Computed values

- wet-etch step in which HCl in water breaks the Al-As bond of the AlAs cluster model Al(OH)2(H2O)-AsH2, 3 extra explicit H2O, [preassociated etchant] = 1 M, direct route, no adduct: LC-ωPBE-D3(BJ)/SMD//B3LYP-D4 (remark: this method missed its lab check; the metal has fewer neighbors than in many solids, so may react far more easily than its film; the metal may hold too few waters; ωB97M-V's barriers on metals are below measured ones) Gibbs energy barrier at 25 °C (largest rise from the reactants or any minimum reached first, even off the path) 45.3 kJ/mol, log10 of the Eyring rate per bond in s⁻¹ (25 °C, 1 mol/L of preassociated etchant) 4.9
- clean Cu(100), ordered monolayer of the phosphonic acid C12H24F3O3P (R-PO(OH)2 → RPO3H* + ½ H2, R = 12,12,12-trifluorododecyl), 1-molecule cell, 3.16 molecules/nm²: BEEF-vdW on rev-vdW-DF2 geometries (remark: this kind of calculation missed its lab check; such changes were mostly too negative) change in work function on coating -0.37 eV
- a-In-Ga-O (cation ratio In:Ga = 1:5), In atom (bonded to 6 O; 3.52 Å from the defect) at an O vacancy holding one H (charge -1; as H on metal; the missing O was bonded to 3 Ga; nearest metals Ga at 2.0 Å, Ga at 2.2 Å, Ga at 2.2 Å, Ga at 3.4 Å and In at 3.5 Å): HSE06 on r2SCAN geometries (remark: such values missed their lab check, which had only other elements; a learned potential made the glass; it may ionize in a larger cell; metals trap two of the electrons, and in HSE06 such forms are almost never as stable as charge +1) quadrupole coupling C_Q of ¹¹⁵In 148 MHz
- Mo(110)/a-SiO2/Mo(110) stack with 1.8 extra O atoms per nm², added F atom (bonded to 2 Mo at 2.14 Å with an angle of 81°; 1.7 Å into the amorphous SiO2 from the electrode's outer plane) at interstitial F (1.7 Å into the amorphous SiO2 from the electrode's outer plane) in a stack: DFT (r2SCAN) (remark: one small model of the interface; the stack has a lower, rebuilt form) Bader charge of F (ground state) -0.73 e, gain of electrons on the atom with a core hole (in the bands within about 1 eV of the Fermi level) -0.03
- Al3Ta in I4/mmm, tI8 D0₂₂, stretched along [101] under uniaxial stress: DFT (PBEsol) (remark: not checked against measurements) engineering tensile strain at the peak stress 15 %
- zinc-blende InP, Nb_In center, ground-state structure at each charge state q: DD-r2SCAN isotropic principal value of the elastic dipole (positive if it expands the crystal) (charge 0) -1.4 eV
- the second transition state in the aqueous oxidation of the Si-Ge bond of Si(OH)3-Ge(GeH3)3 (a cluster model of SiGe) by H2O2, 3 further explicit waters, etchant at 1 mol/L, multistep oxidation; at this point: Ge-O forms, Si-Ge breaks, O-O breaks and H transfer: ωB97M-V/SMD//B3LYP-D4 Si-Ge Wiberg bond order (bond to the leaving group) 0.61, intrinsic atomic orbital charge on the central Si 1.66 e, intrinsic atomic orbital charge on the leaving Ge -0.21 e
- dangling Si bond with mixed Si2O back-bonding and added H, near the interface of Hf0.5Zr0.5O2/SiO2 on Si(001), depth 0.5 Å in the Si, lower (001) face against SiO2, interface 4: DFT (r2SCAN) (remark: one site in one model; shallow levels aren't counted; a lower structure may be missing) stable charge across the gap of Si 0.00 e
- added Ni atom in a-Si2N2O, q = 0, ensemble mean over amorphous models, lowest-energy site in each: DFT (r2SCAN) (remark: a learned potential made the glass) Bader charge of Ni 0.01 e, net spin moment 0.0 μB
- interstitial oxygen close to the interface of o-HfO2(100) with amorphous SiO2, 0.1 Å into the orthorhombic HfO2 from interface 1, bonded to 1 Hf + 1 O at charge +1, bonded to 1 Hf + 1 Si at charge -2, Fermi level at the VBM of orthorhombic HfO2, against O2 molecules: HISS (remark: one site in one model; not checked against measurements) formation energy (charge +1) -1.44 eV, formation energy (charge 0) 0.85 eV, formation energy (charge -1) 4.30 eV, formation energy (charge -2) 6.46 eV
- MoO2Cl2···GeH3 pre-reaction complex for gas-phase abstraction leading to MoO2Cl + GeH3Cl, S = 1/2: ωB97M-V//ωB97X-D3(BJ) (remark: not checked against measurements) enthalpy at 298 K relative to the separated reactants -17.6 kJ/mol
- a-Ga-Zn-O (cation ratio Ga:Zn = 1:1), O atom (bonded to 1 Ga and 3 Zn; 3.03 Å from the defect) at an O vacancy (charge 0; the missing O was bonded to 2 Ga and 2 Zn; nearest metals Ga at 1.2 Å, Ga at 1.6 Å, Zn at 2.4 Å, Zn at 2.4 Å and Zn at 3.4 Å): HSE06 on r2SCAN geometries (remark: such values missed their lab check; a learned potential made the glass) quadrupole coupling C_Q of ¹⁷O -2.67 MHz
- InSb (F-43m) with O on 6.25% of the Sb sites (9.0×10²⁰ cm⁻³), periodic array of neutral dopants, at the undoped r2SCAN+rVV10 lattice: DFT (r2SCAN) (remark: not checked against measurements) mean linear lattice strain if the cell were freed -1.257 %, linear lattice strain per dopant density -13.94 Å³, calculated change in the band gap from the dopants' lattice strain alone 0.230 eV
- adsorbed CCHNH on Co/Si-terminated CoSi2(110): r2SCAN+rVV10//rev-vdW-DF2 (remark: the same calculation in rev-vdW-DF2 missed its lab check) formation energy (against CH4(g), NH3(g) and H2(g)) 2.68 eV
- dissociation of adsorbed BH2OC(CH3)(CHC(CH3)(O)) into acac* and BH2* on Rh(100), acac: acetylacetonate: RPBE//rev-vdW-DF2 (remark: not checked against measurements; a lower, chelated state may have been missed) reaction energy (each species adsorbed separately) -0.49 eV
- orthorhombic (Pca2_1) HfO2(001) ferroelectric capacitor with Ti-terminated TiN(111) electrodes at zero bias, 8 cation planes thick, rock-salt TiN strained to fit the film, abrupt single-domain model, polarization counted from cubic fluorite, with 1/2 O added and 1/2 H added for each outermost cation at its top interface, polarized away from the top interface: LDA on r2SCAN+rVV10 geometries (remark: not checked against measurements) out-of-plane electric field in the film (negative if it opposes the polarization) 0.8 MV/cm